r2SCAN+rVV10 gives the (11$\bar{2}$0)-oriented 180° domain wall in ZnO with the wurtzite structure (armchair polarity-inversion boundary at +4% biaxial strain across the c axis) (remark: not checked against measurements; small changes of the gap are unreliable) a calculated band gap (of a single domain, on the supercell's k-mesh) of 1.24 eV, a calculated band gap (with the walls, on the supercell's k-mesh) of 1.24 eV, a VBM shift relative to a single domain of 0.01 eV and a CBM relative to the single-domain CBM of 0.01 eV.

r2SCAN+rVV10 gives tricarbonyl(trimethylenemethane)ruthenium adsorbed on a full inhibitor layer of pyridine (bound by pyridine → C5H4N* + ½ H2; 4.7 per nm²), less one molecule per cell, on Cu(111) (clean surface) (in-plane cell area 1.48 nm²) a shortest intermolecular H···H contact (molecule to inhibitor) of 2.21 Å, a h(Ru) of the precursor above the uppermost heavy atom of the unperturbed layer of 2.0 Å and a q$_{Bader}$ of the adsorbed molecule of -0.03 e.